DFT results

Within BEEF-vdW + harmonic transition-state theory on rescaled rev-vdW-DF2 geometries and vibrations, C out-diffusion at the ferromagnetic Co(0001) surface (C_sub → C_ads at 2.1 atoms nm⁻², minimum-energy sites, subsurface site taken within the first 2.15 Å) (remark: the same calculation in rev-vdW-DF2 missed its lab check) is found to have a log10 k (k in s⁻¹) at 200 °C of 2.5, a log10 k (k in s⁻¹) at 300 °C of 4.3 and a log10 k (k in s⁻¹) at 400 °C of 5.6.